DFT results

- the (11-22) twin boundary in WC-type TaN: PBEsol + Landauer transport (remark: the same calculation in r2SCAN missed its lab check on pure metals' clean boundaries; sensitive to the cell, as the crystal has few channels) specific resistance 29.4 fΩ m², mean electron reflection probability 53.7 %, Landauer conductance per area 0.01828 ×10¹⁵ S/m²
- zinc-blende Ge$_{0.5}$Si$_{0.5}$, In$_{Ge}$ center: r²SCAN with HSE06 band edges (remark: this method missed its lab check) highest stable charge 0.00 e, lowest stable charge -1 e
- gas-phase ligand-exchange TS for MoF$_{6}$ + SiH$_{2}$Cl$_{2}$ → MoHF$_{5}$ + SiHCl$_{2}$F, singlet path: ωB97X-D3(BJ) Si-F distance (forming bond) 2.03 Å, Si-F Mayer bond order (forming bond) 0.36
- CsCl-type RuAl, Zr$_{Ru}$ center: r²SCAN (remark: not checked against measurements) isotropic principal value of the elastic dipole (positive if it expands the crystal) 14.7 eV
- zircon-type HfSiO$_{4}$, (H$_{i}$ + H$_{i}$) complex, charge -1, spin 1/2, about C2 symmetry, nucleus: H with 1 H at 1.24 Å and 1 Si at 1.58 Å, part of the defect and with the most spin, mean of 2 alike: r²SCAN on HSE06 geometries (remark: this charge is never the stable one) isotropic ¹H hyperfine coupling a 572 MHz, axial ¹H hyperfine coupling b (A∥ = a + 2b) 8.46 MHz, net spin on the atom (in its Voronoi cell) 0.321 electrons
- regular Si-N bond near the interface of Si3N4 on the polar faces of GaN, 1.1 Å into the amorphous Si3N4 from interface 2, the N face, (000-1), of GaN against Si3N4, total charge 0, reaction: Si-N + H2O → Si-OH + H-N: r²SCAN+rVV10 (remark: one path at one site in one model; the bonds that change differ from those named; an end point may not be fully relaxed; may include a change elsewhere in the stack; more than one step, with one saddle converged; the path dips below its end; not checked against measurements) reverse barrier 1.71 eV
- aqueous conversion of [Co(C6H6O7)(H2O)3] (octahedral, quartet, ligand bound by 1 alcohol OH and 2 carboxyl O, protonated at carboxyl O and coordinated alcohol O) to [Co(C6H6O7)(H2O)5] (octahedral, quartet, ligand bound by 1 carboxyl O, protonated at alcohol O and carboxyl O), balanced by liquid water; ligand, in any protonation state: citrate: ωB97M-V/SMD//B3LYP-D4 with 12 explicit outer waters and a learned potential's vibrations (remark: not checked against measurements; unsure by about 10 kJ/mol) standard Gibbs energy change at 25 °C 25.0 kJ/mol
- amorphous Ta2O5, reaction Ta-O + H2O → Ta-OH + H-O of one molecule with one Ta-O bond, at one 2.06 Å bond picked for a low transition state, with the attacked Ta bonded to 5 O, and the leaving O to 2 Ta at an angle of 139° to the bond: r²SCAN+rVV10 (remark: a learned potential made the glass) computed gap of the cell at Γ (before the molecule comes) 3.69 eV, computed gap of the cell at Γ (with the molecule beside it, before it reacts) 3.70 eV
- Si(100)-(2×1) with the dangling bond of every dimer atom saturated by one Cl, O atom (in C4H10AlO; bonded to C and Al) of reacted AlMe2(OiPr) (split into C4H10AlClO (with Cl from the slab, with no bond to the surface) and CH3 (on Si)), coverage 0.85 per nm²: r²SCAN on r²SCAN+rVV10 geometries (remark: other products may be lower) Bader charge of O (ground state) -1.41 e, Bader charge of O (with the core hole, counting its charge) -0.78 e, adsorbate's gain of Bader electrons with the core hole (which overstates the charge transfer) 0.15
- beta-Ga$_{2}$O$_{3}$ (C2/m, No. 12), C$_{i}$ center, net spin 0 μB at charge +4 and 1 μB at charge +3: HSE (remark: one charge is never the lowest (negative U); the host also self-traps holes; such energies were too low in their lab check) vertical emission energy if radiative (hole capture at charge +3) 0.45 eV
- β-Si$_{3}$N$_{4}$, S$_{N}$ center, charge +1, on the N site with 3 Si at 1.73 Å: r²SCAN Bader charge of Si (mean over 3 atoms 2.1 Å from the defect's centre) 3.03 e, Bader charge of N (mean over 5 atoms 2.9 Å from the defect's centre) -2.31 e, Bader charge of N (mean over 6 atoms 3.0 Å from the defect's centre) -2.31 e, Bader charge of Si (one atom 3.4 Å from the defect's centre) 3.08 e
- cubic Sc$_{2}$O$_{3}$ (Ia$\bar{3}$, No. 206), (N$_{O}$ + v$_{O}$) complex, charge +1, atom: Sc with 1 N at 1.99 Å and 4 O at 2.02 to 2.14 Å, 2.0 Å from the defect: PBEsol ΔSCF on r²SCAN geometries (remark: such values missed their lab check, which had only other elements) core-level Sc 2p binding-energy shift (relative to the same site in the perfect crystal) -0.76 eV, core-level Sc 2p binding-energy shift (relative to the mean over Sc's sites in the perfect crystal) -0.78 eV
- gas-phase dissociation IrCp(NCMe) → Ir(NCMe) + Cp, NCMe: acetonitrile: ωB97M-V//ωB97X-D3(BJ) (remark: not checked against measurements) bond dissociation energy at 0 K 3.44 eV
- Cl-adsorbed ScAl(110) surface in the CsCl structure, 1 Cl atom per cell, 128 Å² surface cell: r²SCAN (remark: not checked against measurements; the bare face reconstructs in this cell) fraction of reflected electrons that keep their in-plane wavevector 0.87, fraction of electrons reflected into another band 0.04
- alpha-quartz SiO$_{2}$ (P3$_{2}$21, No. 154), (C$_{O}$ + P$_{Si}$) complex, charge +1, spin 1, about C1 symmetry, nucleus: O with 2 Si at 1.60 to 1.62 Å, 2.79 Å from the atom with the most spin: r²SCAN on HSE06 geometries quadrupole coupling eQVzz/h of ¹⁷O -5.00 MHz, net spin on the atom (in its Voronoi cell) 0.030 electrons
- TiN(001)/a-SiO$_{2}$/TiN(001) MIM structure with 1.7 added oxygen atoms per nm², Si atom (bonded to 3 O at 1.62 to 1.72 Å and 1 Si at 2.36 Å; 1.3 Å from the defect's centre; 3.5 Å into the amorphous SiO2 from the electrode's outer plane) at an O vacancy (3.8 Å into the amorphous SiO2 from the electrode's outer plane) in a stack: PBEsol ΔSCF on r²SCAN geometries (remark: atoms' shifts narrowly missed their lab check; one small model of the interface; the oxide's binding energies are probably too high) core-level Si 2p binding energy (from the Fermi level, calibrated to one measured line) 102.73 eV
- H at an interstitial site in amorphous In-Ga-Zn oxide (In:Ga:Zn = 2:1:3 at. ratio), 162-atom sample no. 2: DD-PBE0 (remark: a learned potential made the glass; not checked against measurements) transition level below conduction band (+1/-1, between each charge's most stable site, counting only the hydride at -1) -0.64 eV, transition level below conduction band (+1/-1, between each charge's most stable site) -0.34 eV
- SrTiO$_{3}$ (perovskite, 8 f.u. cell, 1 Ga in place of Ti, 1 F in place of O), lowest arrangement found, stress-free, space group Pm: HSE06 on r²SCAN+rVV10 geometries (remark: not checked against measurements; its symmetry isn't settled) computed band gap 3.40 eV
- adatom of Se on the S face of free-standing Janus 2H-MoSSe monolayer: HSE (remark: such values missed their lab check) transition level above valence band (+1/0) -0.11 eV, transition level below conduction band (+1/0) 2.21 eV, transition level relative to the vacuum level (+1/0) -6.18 eV
- Nb_Ti defect 1.0 Å beneath the Si-terminated (111) surface of C54-TiSi$_{2}$, axes a < b < c: BEEF-vdW on rescaled rev-vdW-DF2 geometries (remark: the same calculation in rev-vdW-DF2 missed its lab check on pure metals; the clean surface is partly reconstructed) substitution energy (Nb taken from solid Nb, Ti returned to solid Ti) 0.21 eV
- AlH(CH$_{3}$)* → AlH* + CH$_{3}$* on Al/Rh-terminated RhAl(110): harmonic transition-state theory on RPBE//rev-vdW-DF2 (remark: a bond is so stretched that an adsorbate may be little more than its pieces; the barrier may be far too high, as the path may not begin at the reactant's lowest pose) log10 of the forward rate constant in s⁻¹ (200 °C) -4.1, log10 of the forward rate constant in s⁻¹ (300 °C) -1.3, log10 of the forward rate constant in s⁻¹ (400 °C) 0.7
- H-terminated GaN(0001), reaction GaCl(g) + H* → GaHCl* (insertion in a surface bond) at a surface Ga atom, H on three top atoms in four, 1.05 nm² cell: RPBE//r²SCAN+rVV10 (remark: not checked against measurements) activation barrier (from the adsorbed state) 1.69 eV, transition-state energy (relative to the separated reactants) 0.81 eV, reverse barrier 1.49 eV
- SiN(CH$_{3}$)$_{2}$(ads) + H(ads) → HN(CH$_{3}$)$_{2}$(ads) + Si(ads) on Si-terminated TaSi$_{2}$(10$\bar{1}$2): r²SCAN+rVV10//rev-vdW-DF2 (remark: the same calculation in rev-vdW-DF2 missed its lab check; the saddle is only one stage's, and another may be higher; DFT didn't follow the whole path) activation barrier from the separately adsorbed reactants 1.60 eV
- isolated neutral Te–Pt diatomic system, lowest electronic state found, classical scattering by the repulsive part of the potential, by centre-of-mass energy: scalar-relativistic ωB97M-V (remark: not checked against measurements) momentum-transfer cross section (at 100 eV) 5.71 Å², momentum-transfer cross section (at 300 eV) 3.82 Å², momentum-transfer cross section (at 1000 eV) 2.21 Å², momentum-transfer cross section (at 3000 eV) 1.25 Å²